DFT results

HSE gives Fr<sub>2</sub>GdAgCl<sub>6</sub> [Fm-3m, #225] a calculated band gap of 5.14 eV.
HSE predicts that Na<sub>2</sub>GeAs<sub>2</sub> [Ibam, #72] has a calculated band gap of 1.03 eV.
HSE predicts that In<sub>2</sub>SnSe<sub>3</sub> [P2<sub>1</sub>/m, #11] has a calculated band gap of 0.81 eV.
r²SCAN+U+rVV10 predicts that CsAgMnBr4 [P21/m] has a calculated band gap of 3.08 eV.
r²SCAN+U predicts that PbCuTe<sub>2</sub>O<sub>7</sub> [Pbcm, #57] has a calculated band gap of 2.28 eV.
HSE predicts that Li<sub>2</sub>Ta<sub>3</sub>N<sub>5</sub> [C2/m, #12] has a calculated band gap of 0.00 eV.
r²SCAN+rVV10 predicts that Cs<sub>5</sub>BiF<sub>2</sub> [Cmcm, #63] has a calculated band gap of 0.51 eV.
HSE predicts that Tl<sub>2</sub>InP<sub>2</sub>S<sub>7</sub> [C2/m, #12] has a calculated band gap of 2.61 eV.